{"formula": "Bi₂O₂S (bismuth oxysulphide)", "sg": "I4/mmm", "xc": "r2SCAN+SOC", "remark": "The undoped crystal's own electrons and holes change the coefficient by 10 μV/K or more up to 10¹⁹ per cm³ at 900 K, and the second set's often at heavier doping and lower temperature too. Those values hang on the gap, and on giving electrons and holes the same relaxation time. r2SCAN usually makes a gap too narrow. HSE06 gives these bands a gap of 1.27 eV", "undoped Seebeck coefficient at 600 K [μV/K]": -351, "undoped Seebeck coefficient at 900 K [μV/K]": -210}
{"formula": "Zn₄BeS₅", "sg": "I4̄m2", "xc": "r²SCAN", "V/N [Å3/atom]": 18.5}
{"formula": "Mg₂Al₂Te₂Se₃", "sg": "P3̄m1", "case": "negative charge carriers (e⁻)", "xc": "HSE06+SOC", "S (300 K, doping 1e+18 cm⁻³) [μV/K]": -494, "S (300 K, doping 1e+19 cm⁻³) [μV/K]": -300, "S (300 K, doping 1e+20 cm⁻³) [μV/K]": -138, "S (300 K, doping 1e+21 cm⁻³) [μV/K]": -36}
{"formula": "NaSr₃SbO₆", "sg": "R3̄c", "case": "at T = 600 K", "xc": "r²SCAN", "lattice thermal conductivity κ_L in the a direction [W/m-K]": 2.4, "κ_lat (b axis) [W/m-K]": 2.4, "κ_L along c [W/m-K]": 2.8}